First-principles data

Interstitial C next to interstitial F in diamond cubic Si [Fd-3m] (charge -1, Cs symmetry, atom: the defect's C, with 3 Si as neighbours) was studied in DFT (r2SCAN) (remark: further local modes may be missing), where its highest single-atom vibrational wavenumber with all other atoms frozen equals 881 cm-1, its Einstein wavenumber along the intermediate principal axis (all other atoms fixed) equals 819 cm-1 and its lowest principal Einstein frequency of the atom with the rest of the lattice held fixed equals 243 cm-1. Within HSE06 at r2SCAN's lattice, the nitrogen–germanium complex (N_{O}–Ge_{Si}) in alpha-quartz SiO2 [P3221] (charge +1, C1 symmetry, atom: the defect's N, with 1 Si and 1 Ge as neighbours) is found to have a highest single-atom vibrational wavenumber with all other atoms frozen of 763 cm-1. Within DFT (r2SCAN), the oxygen–tin complex (O_{i}–Sn_{Ga}) in InGaZnO4 (indium gallium zinc oxide) [P2/m] (Ga and Zn ordered in rows, charge -1, Cs symmetry, atom: the defect's O, with 2 Zn and 1 Sn as neighbours) (remark: further local modes may be missing) is found to have a highest single-atom vibrational wavenumber with all other atoms frozen of 753 cm-1, an Einstein wavenumber along the intermediate principal axis (all other atoms fixed) of 683 cm-1 and a lowest principal Einstein frequency of the atom with the rest of the lattice held fixed of 263 cm-1. Within DFT (r2SCAN), the nitrogen–tin complex (N_{i}–Sn_{Hf}) in monoclinic HfO2 [P21/c] (charge +3, C1 symmetry, atom: the defect's N, with 3 O, 1 Sn and 2 Hf as neighbours) (remark: the structure may be metastable in r2SCAN) is found to have a highest single-atom vibrational wavenumber with all other atoms frozen of 921 cm-1, an Einstein wavenumber along the intermediate principal axis (all other atoms fixed) of 732 cm-1 and a lowest principal Einstein frequency of the atom with the rest of the lattice held fixed of 671 cm-1. Within DFT (r2SCAN), the fluorine–carbon complex (F_{C}–C_{Si}) in 4H-SiC (4H polytype, charge 0, Cs symmetry, atom: the defect's F, with 1 Si as neighbours) is found to have a highest single-atom vibrational wavenumber with all other atoms frozen of 645 cm-1, an Einstein wavenumber along the intermediate principal axis (all other atoms fixed) of 284 cm-1 and a lowest principal Einstein frequency of the atom with the rest of the lattice held fixed of 218 cm-1. C on O's site next to N on O's site in beta-Ga2O3 [C2/m] (charge -1, at a 3-fold site of O, C1 but nearly Cs symmetry, atom: the defect's N, with 1 C and 3 Ga as neighbours) was studied in DFT (r2SCAN), where its highest single-atom vibrational wavenumber with all other atoms frozen equals 687 cm-1, its Einstein wavenumber along the intermediate principal axis (all other atoms fixed) equals 676 cm-1 and its lowest principal Einstein frequency of the atom with the rest of the lattice held fixed equals 629 cm-1. A hydrogen interstitial (H_{i}) in corundum (Al2O3) (charge -1, S6 symmetry, atom: the defect's H, with 2 Al as neighbours) was studied in DFT (r2SCAN), where its highest single-atom vibrational wavenumber with all other atoms frozen equals 2176 cm-1, its Einstein wavenumber along the intermediate principal axis (all other atoms fixed) equals 1363 cm-1 and its lowest principal Einstein frequency of the atom with the rest of the lattice held fixed equals 1358 cm-1. The hydrogen–carbon complex (H_{i}–C_{O}) in bixbyite In2O3 [Ia-3] (charge -1, C1 symmetry, atom: the defect's C, with 1 H and 4 In as neighbours) was studied in DFT (r2SCAN), where its highest single-atom vibrational wavenumber with all other atoms frozen equals 932 cm-1, its Einstein wavenumber along the intermediate principal axis (all other atoms fixed) equals 661 cm-1 and its lowest principal Einstein frequency of the atom with the rest of the lattice held fixed equals 512 cm-1. The fluorine–boron complex (F_{O}–B_{Mg}) in MgO (magnesium oxide) (charge +1, Cs symmetry, atom: the defect's F, with 5 Mg as neighbours) was studied in DFT (r2SCAN), where its highest single-atom vibrational wavenumber with all other atoms frozen equals 364 cm-1, its Einstein wavenumber along the intermediate principal axis (all other atoms fixed) equals 287 cm-1 and its lowest principal Einstein frequency of the atom with the rest of the lattice held fixed equals 284 cm-1. Within DFT (r2SCAN), the hydrogen–silicon complex (H_{i}–Si_{Hf}) in HfSiO4 [I41/amd] (charge -1, C1 symmetry, atom: the defect's H, with 1 Si as neighbours) is found to have a highest single-atom vibrational wavenumber with all other atoms frozen of 2682 cm-1, an Einstein wavenumber along the intermediate principal axis (all other atoms fixed) of 894 cm-1 and a lowest principal Einstein frequency of the atom with the rest of the lattice held fixed of 854 cm-1. The phosphorus–iron complex (P_{N}–Fe_{Ga}) in GaN (gallium nitride) (charge +1, C3v symmetry, atom: the defect's P, with 1 Fe and 3 Ga as neighbours) was studied in DFT (r2SCAN), where its highest single-atom vibrational wavenumber with all other atoms frozen equals 385 cm-1, its Einstein wavenumber along the intermediate principal axis (all other atoms fixed) equals 384 cm-1 and its lowest principal Einstein frequency of the atom with the rest of the lattice held fixed equals 382 cm-1. The oxygen–oxygen complex (O_{i}–O_{N}) in beta-Si3N4 (charge -1, Cs symmetry, atom: the defect's O with the longer distance to its nearest Si, with 2 Si as neighbours) was studied in RPBE at r2SCAN's lattice (remark: the structure may be metastable in r2SCAN), where its highest single-atom vibrational wavenumber with all other atoms frozen equals 851 cm-1. Within DFT (r2SCAN), the beryllium–boron complex (Be_{Al}–B_{Al}) in AlN (aluminum nitride) (charge -1, C1 symmetry, atom: the defect's Be, with 4 N as neighbours) is found to have a highest single-atom vibrational wavenumber with all other atoms frozen of 571 cm-1, an Einstein wavenumber along the intermediate principal axis (all other atoms fixed) of 543 cm-1 and a lowest principal Einstein frequency of the atom with the rest of the lattice held fixed of 442 cm-1. Within DFT (r2SCAN), the nitrogen–nitrogen complex (N_{O}–N_{O}) in monoclinic ZrO2 [P21/c] (charge +3, at a 3-fold site of O, C1 symmetry, atom: one of the defect's two N, with 1 N and 3 Zr as neighbours) is found to have a highest single-atom vibrational wavenumber with all other atoms frozen of 1352 cm-1, an Einstein wavenumber along the intermediate principal axis (all other atoms fixed) of 371 cm-1 and a lowest principal Einstein frequency of the atom with the rest of the lattice held fixed of 321 cm-1. The hydrogen–phosphorus complex (H_{i}–P_{Se}) in 2H-WSe2 (2H polytype, at the measured lattice, charge 0, C3v symmetry, atom: the defect's P, with 1 H and 3 W as neighbours) was studied in DFT (r2SCAN), where its highest single-atom vibrational wavenumber with all other atoms frozen equals 575 cm-1, its Einstein wavenumber along the intermediate principal axis (all other atoms fixed) equals 382 cm-1 and its lowest principal Einstein frequency of the atom with the rest of the lattice held fixed equals 380 cm-1. The hydrogen–hydrogen complex (H_{i}–H_{i}) in cuprite (Cu2O) (charge 0, C1 symmetry, atom: the defect's H nearest to Cu, with 2 Cu as neighbours) was studied in DFT (r2SCAN) (remark: the structure may be metastable in r2SCAN; the defect has a further local mode, which wasn't calculated), where its highest single-atom vibrational wavenumber with all other atoms frozen equals 1490 cm-1, its Einstein wavenumber along the intermediate principal axis (all other atoms fixed) equals 1242 cm-1 and its lowest principal Einstein frequency of the atom with the rest of the lattice held fixed equals 783 cm-1. N on O's site next to N on O's site in Si2N2O [Cmc21] (charge +2, C1 but nearly Cs symmetry, atom: one of the defect's two N, with 1 N and 2 Si as neighbours) was studied in DFT (r2SCAN), where its highest single-atom vibrational wavenumber with all other atoms frozen equals 1027 cm-1, its Einstein wavenumber along the intermediate principal axis (all other atoms fixed) equals 697 cm-1 and its lowest principal Einstein frequency of the atom with the rest of the lattice held fixed equals 476 cm-1. Within DFT (r2SCAN), the hydrogen–magnesium complex (H_{i}–Mg_{C}) in C [Fd-3m] (charge +1, Cs but nearly C3v symmetry, atom: the defect's H, with 1 C and 1 Mg as neighbours) is found to have a highest single-atom vibrational wavenumber with all other atoms frozen of 4017 cm-1, an Einstein wavenumber along the intermediate principal axis (all other atoms fixed) of 759 cm-1 and a lowest principal Einstein frequency of the atom with the rest of the lattice held fixed of 696 cm-1. Within DFT (r2SCAN), C on O's site next to N on O's site in HfZrO4 [Pc] (polar orthorhombic phase, Hf and Zr in alternate (001) planes, charge +1, at a 4-fold site of O, C1 symmetry, atom: the defect's C, with 1 N, 2 Zr, 2 Hf and 2 O as neighbours) is found to have a highest single-atom vibrational wavenumber with all other atoms frozen of 1044 cm-1, an Einstein wavenumber along the intermediate principal axis (all other atoms fixed) of 674 cm-1 and a lowest principal Einstein frequency of the atom with the rest of the lattice held fixed of 386 cm-1. The beryllium–arsenic complex (Be_{Ga}–As_{Ga}) in GaAs (gallium arsenide) (charge -1, Cs symmetry, atom: the defect's Be, with 4 As as neighbours) was studied in DFT (r2SCAN), where its highest single-atom vibrational wavenumber with all other atoms frozen equals 460 cm-1, its Einstein wavenumber along the intermediate principal axis (all other atoms fixed) equals 455 cm-1 and its lowest principal Einstein frequency of the atom with the rest of the lattice held fixed equals 454 cm-1. Within DFT (r2SCAN), interstitial H in cubic Sc2O3 [Ia-3] (charge +1, C1 symmetry, atom: the defect's H, with 1 O and 1 Sc as neighbours) is found to have a highest single-atom vibrational wavenumber with all other atoms frozen of 2986 cm-1, an Einstein wavenumber along the intermediate principal axis (all other atoms fixed) of 1073 cm-1 and a lowest principal Einstein frequency of the atom with the rest of the lattice held fixed of 854 cm-1.